Calculated properties

* Pt₆Ni₂Al, thin (001)-oriented layer, ~8 Å thick, indexed on the ordered crystal's axes: r²SCAN (remark: doubtful) E_vac − E_F 5.20 eV
* monoclinic GaAlInN₃ (Cc): MACE-MPA-0+D3(BJ) (machine-learned potential) K_0 171 GPa
* tetragonal Mg₂TiAu₃ (P4/mmm), (1 1 0) face, t_film = 4.5 Å: HSE06 computed band gap 0.00 eV
* CoAu3Al6 (P3m1), Cu substituting for Au (next to 7 Al), 1 in 12: PBEsol ΔE_sub 0.47 eV
* rhombohedral Rh₃Se₈ (R3̄): r2SCAN-L density of states N(E) averaged over approximately E_F ± 0.4 eV 0.337 states/eV per atom
* orthorhombic Nb₄Cr₄CN₃ (Amm2), O substituting for N (O_N) (site 2 of 2), 1-in-6 replacement: r²SCAN ΔE_sub -1.61 eV
* MgZn3SeTe3 (Cm), (010) surface, 4.3 Å film: HSE06 computed band gap 3.58 eV
* orthorhombic Mo₂IrRh₅ (Amm2): HSE06 density of states N(E) averaged over approximately E_F ± 0.4 eV 0.604 states/eV per atom